Computed values

Q: What does optB86b-vdW give for substitutional bismuth on the germanium site (Bi_Ge) (6-fold site) in ZrSi2-type HfGe₂ (12.5% Bi doping)?
A: The electronic DOS in a window of about ±0.4 eV centered on the Fermi energy is 0.376 states/eV per atom.

Q: What does PBEsol give for CsCl-type CoSi?
A: The electronic DOS in a window of about ±0.4 eV centered on the Fermi energy is 0.701 states/eV per atom, the spin polarisation near the Fermi level is -32.15 % and the largest local spin magnetic moment μ_spin is 0.476 μ_B.